Task: estimate the transition-state theory on optB88-vdW//r2SCAN+rVV10 result for the reaction O-[C3H9Si]* + SiH2I2 → O-SiH2I* + [C3H9Si]I at a full inhibitor layer of (dimethylamino)trimethylsilane (bound by SiMe3(NMe2) + H* → SiC3H9* + C2H7N; 0.7 per nm²) on model SiOCH: methylated a-SiO₂, 2.8 Si-CH₃ nm⁻², 1.4 OH nm⁻² (surface cell area 1.45 nm², p = 10 Pa) (remark: not checked against measurements; one patch of a glass that a learned potential made; the slab may have a lower form; with estimated vibrations).
Answer: log10 of the net rate per site in s⁻¹ at 250 °C, ignoring competing reactions -17.1, log10 of the net rate per site in s⁻¹ at 400 °C, ignoring competing reactions -13.5 and log10 of the net rate per site in s⁻¹ at 550 °C, ignoring competing reactions -11.2

Task: estimate the ωB97X-D3(BJ) result for the abstraction saddle point of the gas-phase reaction PtCl₂(CO)₂ + SiCl₃ → PtCl(CO)₂ + SiCl₄ (doublet PES).
Answer: unsigned imaginary frequency νi 83 cm-1, length of the extra platinum-silicon bond connecting the two reaction partners 2.38 Å, MBO of the extra Pt–Si bond between the two reactants 0.64, overall charge on the first reactant's atoms by Hirshfeld (stockholder) partitioning 0.13 e and α minus β electron population on the first reactant's atoms 0.88

Task: estimate the PBEsol result for an isolated Ru adatom on Ta(110) with 25% Bi in the top layer (remark: not checked against measurements; the adatom is metastable, as it's lower once it enters or rearranges the surface; it may sink or react before it hops; probably depends on the cell's size; the added element's arrangement is assumed).
Answer: hopping barrier along the easiest diffusion direction 1.389 eV, hopping barrier in the direction with the second-lowest diffusion barrier 1.389 eV and E_exch, barrier for swapping with a top-layer atom 1.343 eV

Task: estimate the r2SCAN+rVV10 result for the anatase polymorph of TiO₂ doped substitutionally with 2 La (for Ti) and interstitially with 2 H per 8 formula units (lowest-energy arrangement identified, zero stress, space group P1̄) (remark: not checked against measurements; the anatase cell is partly reconstructed).
Answer: average bond length dav of Ti 1.901 Å, minimum Ti bond distance d_min 1.776 Å, Ti-site ECoN 4.9, max. Ti displacement from ideal site 0.83 Å, average bond length dav of La 2.450 Å and minimum La bond distance d_min 2.375 Å

Task: estimate the r2SCAN result for interstitial N in Pt2Si in I4/mmm (remark: not checked against measurements).
Answer: defect formation energy relative to the lowest-energy N site at the Pt-rich limit where a native defect becomes spontaneous 0.14 eV, defect formation energy relative to the lowest-energy N site at the Si-rich limit where a native defect becomes spontaneous 1.67 eV and E_f − E_f,min for N sites at mid-range chemical potentials 0.90 eV

Q: What does B3LYP-D4/C-PCM give for the second intermediate species formed as HF splits the germanium–tin bond of Ge(OH)₃-SnH₃ (a cluster mimicking GeSn) in aqueous solution (3 further explicit waters, etchant at 1 mol/L, associative path; at this point: with the bond broken and a new group on the center)?
A: The r(Ge–Sn_leaving) is 4.309 Å, the length of the new Ge-F bond is 1.757 Å and the angle between the newly bound group and the leaving group at the reaction center is 155 deg.

Task: estimate the HSE06 result for H_i defect in amorphous In-Ga-Zn oxide, cation ratio In:Ga:Zn = 2:1:3 (average over 4 sites with 1 In around the site) (remark: a learned potential made the glass; not checked against measurements; in r2SCAN it would probably ionise first at some sites).
Answer: easiest single-hop barrier for hydrogen migration among the metal cations, charge state -1 0.71 eV

Task: estimate the r2SCAN result for polar orthorhombic (Pca21) HfO₂ with V on 3.12% of the cation sites and N on 1.56% of the anion sites (stress-free, single Hf₃₁VO₆₃N special quasirandom structure, collective polarization reversal through the Pbcm intermediate with oxygen crossing the cation planes) (remark: the same calculation in r2SCAN+rVV10 missed its lab check; real films switch at far lower fields).
Answer: intrinsic switching field from the maximum slope of the energy path, forward 17.2 MV/cm and theoretical intrinsic coercivity from the steepest slope of the polarization-reversal path, backward 17.2 MV/cm

Task: estimate the r2SCAN+rVV10 result for atomic O adsorbed on hydroxylated monoclinic ZrO2(001), with 7.5 bridging OH per nm² (coverage 0.93 per nm²) (remark: a bond of the surface opens).
Answer: sum of the net atomic Bader charges over the adsorbate -0.71 e, vacuum level shift ΔE_vac due to adsorption 0.01 eV and adsorbate spin magnetic moment from Hirshfeld partitioning (absolute value) 0.00 Bohr magnetons

Q: What does ωB97M-V//PBE0-D3(BJ) give for the gas-phase reaction TaF4(OH) → TaF4 + OH (remark: not checked against measurements)?
A: The BDE at 298 K is 478.2 kJ/mol, the reaction Gibbs free energy at 298 K and 1 bar is 433 kJ/mol, the reaction Gibbs free energy at 500 K and 1 bar is 402 kJ/mol and the reaction Gibbs free energy at 700 K and 1 bar is 371 kJ/mol.

Q: What does RPBE ΔSCF on r2SCAN+rVV10 geometries give for a C atom (bonded to 2 C and F) of intact adsorbed hexafluorobutadiene on bare (001) surface of C54-TiSi₂ (at a coverage of 0.64/nm²) (remark: not checked against measurements; the thin slab distorts; the surface is metastable, as it has a lower form; at best metastable, as a reacted form is lower)?
A: The core-level C 1s binding-energy shift (relative to C bonded to 2 C and F in gaseous C4F6, after adding the adsorbate-free surface's work function) is -2.94 eV.

Q: What does PBEsol at r2SCAN's lattice give for the arsenic-fluorine pair (As(Si)–Fᵢ) in diamond cubic silicon in Fd3̄m (charge 0, C3v symmetry, atom: the defect's F, with 1 Si as neighbours)?
A: The single-atom vibrational wavenumber along the stiffest direction in a 64-site cell with all other atoms frozen is 378 cm-1.

Task: estimate the r2SCAN+rVV10 result for W(CO)₆/(2×2)-O/Ru(0001) with a quarter monolayer of hcp-site O (non-dissociative adsorption, θ = 0.99 nm⁻²) (remark: at best metastable, as a reacted form is lower in r2SCAN+rVV10).
Answer: sum of the net atomic Bader charges over the adsorbate -1.19 e and adsorption-induced work function change -0.34 eV

Task: estimate the rev-vdW-DF2 result for NiCp adsorbed on Al/Ni-terminated NiAl(110) precovered with 2.1 I per nm² (slab area 0.94 × 10⁻¹⁴ cm² per cell) (remark: this method missed its lab check on clean surfaces).
Answer: formation energy referenced to solid Ni and gas-phase CH₄ and H₂ 4.85 eV and adsorption energy relative to that on the clean surface (positive = destabilized) -0.11 eV

Q: What does HSE06 (relaxed in HSE06) give for interstitial O in amorphous In-Zn-O with an In/Zn atomic ratio of 1/5 (avg. over sites) (remark: a learned potential made the glass; not checked against measurements, and a related check on crystals missed)?
A: The correlation energy U is -0.83 eV.

Q: What does PBEsol ΔSCF on r2SCAN+rVV10 geometries give for a Cl atom (bonded to Ta; accepting an H bond from O; one of 3 alike) of intact adsorbed TaCl5 on amorphous HfO2 with 6.7 OH per nm² (coverage 0.84 per nm²) (remark: its lab check passed, but had no case like this; one small patch, and a learned potential made the glass; a bond of the surface opens)?
A: The binding energy Eb of the chlorine 2p3/2 level with respect to the vacuum level of the surface without adsorbates (calibrated to one measured line) is 202.99 eV.

Q: What does ωB97M-V//ωB97X-D3(BJ) give for the gas-phase ion-pair formation e⁻ + AlMe2I → AlMe2⁺ + I⁻ + e⁻ (remark: not checked against measurements)?
A: The thermochemical threshold at 0 K is 6.85 eV.

Task: estimate the rev-vdW-DF2//r2SCAN+rVV10 result for the reaction Zr* + 4 F* + 2 SiI4(g) → Zr vacancy + ZrF2I2(g) + 2 SiFI3(g) at a top Zr atom (originally bonded to 6 F) on ZrF₄ (β polymorph), (100) surface (periodic surface cell, 1.54 nm² in area) (remark: r2SCAN+rVV10 missed its lab check on which materials etch).
Answer: overall reaction energy, normalized per atom removed 2.28 eV

Task: estimate the r2SCAN+rVV10 result for the reaction Ta-O + HF → Ta-F + H-O of one molecule with one Ta-O bond in Ta₂O₅ with an amorphous structure (one site chosen for a low-lying TS, d(Ta–O) = 2.06 Å, ∠Ta–O–Ta = 139°, 5 O on the attacked Ta, 2 Ta on the leaving O) (remark: a learned potential made the glass; the attacked bond doesn't fully break).
Answer: ΔZPE‡ relative to the separated gas molecule and glass host 0.05 eV

Q: What does r2SCAN give for interstitial F in amorphous Ga-Zn-O with an Ga/Zn atomic ratio of 5/1 (Q = -1, fluoride ion, CN = 2, r(Ga–F) = 2.08/2.13 Å) (remark: a learned potential made the glass)?
A: The highest harmonic wavenumber of the defect with the host atoms frozen is 314 cm-1 and the q_Bader of that F is -0.81 e.

Q: What does r2SCAN+SOC + Boltzmann transport with a constant mean free path give for tetragonal Al₂Zn₂La in I4/mmm (relaxed using the r2SCAN functional) (remark: not checked against measurements)?
A: The Δρ⊥/ρ0 (orbital, averaged over three axes, Bλ = 100 T·nm) is 1.6 %, the Δρ⊥/ρ0 (orbital, averaged over three axes, Bλ = 1000 T·nm) is 41 %, the orbital Δρ∥/ρ0 averaged over three axes at Bℓ = 100 T·nm is 0.95 % and the orbital Δρ∥/ρ0 averaged over three axes at Bℓ = 1000 T·nm is 26 %.

Task: estimate the r2SCAN+rVV10 result for pseudomorphic Co on Ir(111) (2 monolayers).
Answer: WF 4.39 eV, minimum interatomic distance between the first monolayer and substrate Ir 2.60 Å, Bader charge per atom in the first layer 0.23 e, absolute value of the Hirshfeld-projected spin moment per atom, top layer 1.96 Bohr magnetons and d-band center of the topmost atomic layer (EF = 0) -1.78 eV

Q: What does HSE06 give for wurtzite ZnO with Y on 8.33% of the cation sites and compensating vacancies on 4.17% of the cation sites (stress-free, one quasi-random Zn42Y4O48 cell) (remark: the same calculation in r2SCAN+rVV10 missed its lab check)?
A: The ε∞,⊥ is 3.69 and the ε∞,∥ is 3.74.

Task: estimate the HSE06 on r2SCAN geometries result for an O atom (bonded to 1 In and 2 Ga; 3.82 Å from the defect) at interstitial H (charge -1; as H on metal; nearest metals In at 1.9 Å, In at 2.0 Å, In at 3.6 Å, In at 3.7 Å and In at 3.7 Å) in amorphous InGaZnO₄ with a low mass density of 5.53 g cm⁻³ (remark: such values missed their lab check; a learned potential made the glass; usually not the lowest form at this charge).
Answer: ¹⁷O C_Q 5.75 MHz